{"formula": "amorphous InGaZnO4", "case": "In atom (bonded to 5 O; 3.98 Å from the defect) at interstitial H (charge -1; as a hydroxyl; nearest metals Zn at 2.4 Å, Ga at 2.4 Å, Zn at 2.5 Å, In at 2.7 Å and In at 2.8 Å)", "xc": "DFT-r2SCAN", "remark": "not checked against measurements; a learned potential made the glass; metals trap two of the electrons, and in HSE06 such forms are almost never as stable as charge +1; without the cell's charged background, about 0.2 eV higher per unit of positive charge; with the core hole its sign may differ", "In 1s binding energy shift in the initial-state approximation, relative to the In mean in the pristine film [eV]": 0.01, "defect-induced initial-state shift in the In 1s binding energy of the same atom [eV]": 0.01}